1. orthorhombic magnesium gallium arsenide (Mg3GaAs3) in Pnma: r2SCAN m_h* (∥ b) 0.18 m_e, hole mass parallel to the c-axis 1.5 m_e, a-axis hole effective mass 3.1 m_e
2. rhombohedral SrBaPI in R3m: r2SCAN+rVV10 effective mass of holes in the a–b plane 3.5 m_e, hole mass parallel to the c-axis 11 m_e
3. LaCuTe2 in P21/c: r2SCAN+rVV10 m*_h (10° off [10−1]) 0.59 m_e, m_h* (∥ b) 0.65 m_e, m*_h (2° off [101]) 0.84 m_e
4. monoclinic lithium manganese hydride (Li3MnH7) in Cm: r2SCAN m* of holes at 13° from the normal to (100) 24 m_e
5. monoclinic silver cadmium protactinium oxide (AgCd2PaO6) in C2/m: r2SCAN m* of holes at 8° from the normal to (100) 1.5 m_e, m_h* (∥ b) 3.2 m_e, m_h* (8° from c) 4.7 m_e
6. Rb2HgNpBr6 in R-3: r2SCAN+rVV10 effective mass of holes in the a–b plane 1.7 m_e, hole mass parallel to the c-axis 6.0 m_e
7. monoclinic LuKGeS3 in P21/m: r2SCAN+rVV10 m_h* (∥ b) 0.41 m_e, effective mass of holes in the [101] direction 1.6 m_e, m*_h (14° off [10−1]) 22 m_e
8. trigonal lithium strontium technetium hydride (LiSr2TcH6) in P-3m1: r2SCAN effective mass of holes in the a–b plane 12 m_e, hole mass parallel to the c-axis 8.0 m_e